Calculated properties

At the DFT (PBEsol) level, ZrSi2-type HfGe2(110) (14.7 Å thick) shows a surface energy of 1.72 J/m². According to HISS, the (0001) surface of La2Pd6P (R-3m) (11.3 Å film) (remark: doubtful: it includes the strain energy of another functional's geometry) has a surface energy of 0.93 J/m². According to EAM (force field), the (0001) surface of Fe2Co3 (R-3m) (4.0 Å film) has a surface energy of 2.29 J/m². According to PET-OMat-S (machine-learned potential), Rh3Ir4Fe(010) (C2/m) (5.4 Å thick) has a surface energy of 2.67 J/m². According to DFT (PBEsol), Pd8Ta(100) (I4/mmm) (12.4 Å thick) has a surface energy of 2.14 J/m². At the r2SCAN meta-GGA level, Zr3N(11-20) (R-3c) (14.0 Å thick) shows a surface energy of 2.33 J/m². According to HSE12, Ir5Cr(010) (Cmmm) (11.4 Å thick) (remark: doubtful: it includes the strain energy of another functional's geometry) has a surface energy of 3.28 J/m². According to r²SCAN+SOC, HfMgAs2(11-20) (R3m) (5.7 Å thick) (remark: doubtful: it includes the strain energy of another functional's geometry) has a surface energy of 1.19 J/m². At the DFT (PBEsol) level, monoclinic Pt3Si(110) (9.1 Å thick) shows a surface energy of 1.68 J/m². At the DFT-LDA level, the (100) surface of PtB (I4/mmm) (5.7 Å film) (remark: doubtful: it includes the strain energy of another functional's geometry) shows a surface energy of 2.43 J/m². According to DFT (PBEsol), monoclinic ZnAs2(001) (7.8 Å thick) has a surface energy of 0.59 J/m². At the DFT (PBEsol) level, Ca2O2Cl3(010) (C2/m) (8.0 Å thick) shows a surface energy of 0.37 J/m². At the HSE06 hybrid DFT level, Pt2La2Ca(100) (P4/mbm) (11.9 Å thick) (remark: doubtful: it includes the strain energy of another functional's geometry) shows a surface energy of 0.93 J/m². At the TM level, the (010) surface of Ga4AlAsSb4 (Cm) (8.5 Å film) (remark: doubtful: it includes the strain energy of another functional's geometry) shows a surface energy of 0.59 J/m². At the MACE-MPA-0 (machine-learned potential) level, RuWV4(100) (Cmmm) (8.4 Å thick) shows a surface energy of 2.57 J/m². According to GAM, Ga2CuAu3(001) (Pmmn) (10.8 Å thick) (remark: doubtful: it includes the strain energy of another functional's geometry) has a surface energy of 1.06 J/m². According to DFT (PBEsol), Sc2Te3(010) (Immm) (11.5 Å thick) has a surface energy of 0.33 J/m². At the HSE06 hybrid DFT level, ordered ZnS0.4Te0.6(100) (I-4m2) (4.1 Å thick) shows a surface energy of 0.23 J/m². At the SevenNet-l3i5 (machine-learned potential) level, the (010) surface of PdAu6In2 (C2/m) (4.1 Å film) (remark: doubtful: the cells may differ in a second way, such as a distortion that only some of them made, so their differences needn't come from the stated change) shows a surface energy of 0.76 J/m². According to PBEsol+SOC, the (001) surface of NiBi2O6 (P42/mnm) (4.9 Å film) has a surface energy of 1.23 J/m². At the r2SCAN meta-GGA level, Sn4Au2Pd(010) (C2/m) (6.3 Å thick) shows a surface energy of 0.80 J/m². According to SG4, Ga4Au2Sc3(001) (C2/m) (21.9 Å thick) (remark: doubtful: it includes the strain energy of another functional's geometry) has a surface energy of 1.25 J/m². At the PET-OMat-S (machine-learned potential) level, Sn2BaTe3(100) (C2/c) (14.0 Å thick) shows a surface energy of 0.21 J/m². According to HSEsol, BiScSr2O6(11-20) (R-3) (11.6 Å thick) (remark: doubtful: it includes the strain energy of another functional's geometry) has a surface energy of 1.22 J/m².